First-principles data

Calculations on a vacuum-separated Hf0.5Zr0.5O2 (112) slab containing 8 cation planes and constructed from the tetragonal structure (space group P42/nmc) (indexed on a 3.6 × 3.6 × 5.2 Å cell, Hf and Zr in alternate planes, 2×1 cell, bare) with one-shot HSE06 on r2SCAN+rVV10 orbitals and geometries (remark: not checked against measurements; it may have no barrier to the lower form; only metastable; the k-mesh can miss a band edge) yield an electron affinity (from the bulk band edge, mean of both faces) of 1.85 eV. Calculations on wz-AlN with a cation-site Y concentration of 16.7% ((0001) film at 0% biaxial strain, one quasi-random Al40Y8N48 cell) with r²SCAN (remark: the same calculation in HSE06 missed its lab check) yield a theoretical band gap (counting any defect levels) of 3.90 eV. With rev-vdW-DF2, we obtain for CCC on Mo(321) (remark: this method missed its lab check) a formation energy (against CH4(g) and H2(g)) of 3.08 eV. Calculations on CCHCH2CCCH2CHC* → CCHCH2CCCHCHC* + H* on Rh(211) with optB88-vdW//rev-vdW-DF2 (remark: not checked against measurements) yield a reaction energy (each species adsorbed separately) of -0.47 eV.